Within r2SCAN+rVV10 with HSE06 band edges, a Mg vacancy (V_Mg) in Bi₂MgBa₂ [Cmc2₁] (in the growth environment that most promotes this defect) (remark: further charges may be stable) is found to have a defect formation energy of the -1 charge state for EF at the valence band edge of 1.85 eV and a defect formation energy of the -2 charge state for EF at the valence band edge of 2.01 eV. Te on the Ga site (Te_Ga) in Ga₂TeSe₂ [I4₁md] (in the growth environment that most promotes this defect) was studied in r2SCAN+rVV10 with HSE06 band edges (remark: further charges may be stable; From another starting structure this defect rearranged the whole cell, so a lower form exists, its energies are upper limits, and its levels may be wrong), where its defect formation energy of the +3 charge state for EF at the valence band edge equals 1.41 eV, its defect formation energy of the +2 charge state for EF at the valence band edge equals 1.26 eV, its defect formation energy of the +1 charge state for EF at the valence band edge equals 1.14 eV, its defect formation energy of the 0 charge state for EF at the valence band edge equals 1.71 eV, its defect formation energy of the -1 charge state for EF at the valence band edge equals 2.85 eV and its defect formation energy of the -2 charge state for EF at the valence band edge equals 4.72 eV. Within r2SCAN+rVV10 with HSE06 band edges, a substitutional Nd impurity at the Ba site (Nd_Ba) in SnBa₃TeS₄ [Cmcm] (4c site (0, 0.05, 0.25), most favorable growth conditions for this defect) is found to have a defect formation energy of the +1 charge state for EF at the valence band edge of -0.26 eV, a defect formation energy of the 0 charge state for EF at the valence band edge of 1.53 eV and a defect formation energy of the -1 charge state for EF at the valence band edge of 3.08 eV. Within r2SCAN with HSE06 band edges, a H interstitial defect (Hᵢ) in Ga₂AuCuO₄ [P6̄m2] (in the growth environment that most promotes this defect) is found to have a defect formation energy of the +1 charge state for EF at the valence band edge of 1.06 eV, a defect formation energy of the 0 charge state for EF at the valence band edge of 1.83 eV and a defect formation energy of the -1 charge state for EF at the valence band edge of 3.42 eV. A substitutional vanadium impurity at the W site in WN₂ [Fd3̄m] (in equilibrium with the host's decomposition products) was studied in r2SCAN with HSE06 band edges, where its defect formation energy of the +1 charge state for EF at the valence band edge equals 2.11 eV, its defect formation energy of the 0 charge state for EF at the valence band edge equals 2.05 eV and its defect formation energy of the -1 charge state for EF at the valence band edge equals 2.62 eV. An Ir vacancy (V_Ir) in GeIrSe [P2₁] (2a position (0.28, 0.64, 0.04), optimal growth conditions for forming this defect) was studied in r2SCAN with HSE06 band edges, where its defect formation energy of the -1 charge state for EF at the valence band edge equals 3.87 eV, its defect formation energy of the -2 charge state for EF at the valence band edge equals 5.28 eV and its defect formation energy of the -3 charge state for EF at the valence band edge equals 6.83 eV. A substitutional N impurity at the Se site (N_Se) in Al₂Mg₂Se₅ [P3̄m1] (defect at 2d (1/3, 2/3, 0.4), optimal synthesis conditions for its formation) was studied in r2SCAN+rVV10 with HSE06 band edges (remark: further charges may be stable), where its defect formation energy of the -1 charge state for EF at the valence band edge equals 2.42 eV. Within r2SCAN+rVV10 with HSE06 band edges, a Se vacancy (V_Se) in Sb₄Se₃S₃ [Pmc2₁] (2a position (0, 0.05, 0.69), optimal growth conditions for forming this defect) (remark: further charges may be stable) is found to have a defect formation energy of the +2 charge state for EF at the valence band edge of -0.83 eV, a defect formation energy of the +1 charge state for EF at the valence band edge of 0.43 eV and a defect formation energy of the 0 charge state for EF at the valence band edge of 1.17 eV. Within r2SCAN+rVV10 with HSE06 band edges, H vacancy in C13H8AgF3N2O3S2 [P-1] (site 2i at 0.47 0.64 0.51, in equilibrium with the phases into which the crystal would decompose) is found to have a defect formation energy of the +1 charge state for EF at the valence band edge of 1.15 eV, a defect formation energy of the 0 charge state for EF at the valence band edge of 1.67 eV and a defect formation energy of the -1 charge state for EF at the valence band edge of 4.01 eV. Within r2SCAN with HSE06 band edges, N on the Ge site (N_Ge) in Sr₅Ge₂N₆ [C2/c] (in equilibrium with the host's decomposition products) is found to have a defect formation energy of the +1 charge state for EF at the valence band edge of 1.47 eV, a defect formation energy of the -1 charge state for EF at the valence band edge of 5.08 eV and a defect formation energy of the -2 charge state for EF at the valence band edge of 7.79 eV. Within r2SCAN with HSE06 band edges, a substitutional Al impurity at the Si site (Al_Si) in HgCu₂SiSe₂S₂ [Fmm2] (in the growth environment that most promotes this defect) is found to have a defect formation energy of the 0 charge state for EF at the valence band edge of 1.22 eV and a defect formation energy of the -1 charge state for EF at the valence band edge of 1.26 eV. A substitutional Cr impurity at the Cu site (Cr_Cu) in HgCu₂SiTeS₃ [Cm] (in the growth environment that most promotes this defect) was studied in r2SCAN with HSE06 band edges, where its defect formation energy of the +2 charge state for EF at the valence band edge equals 0.66 eV, its defect formation energy of the +1 charge state for EF at the valence band edge equals 0.37 eV, its defect formation energy of the 0 charge state for EF at the valence band edge equals 1.32 eV and its defect formation energy of the -1 charge state for EF at the valence band edge equals 2.39 eV.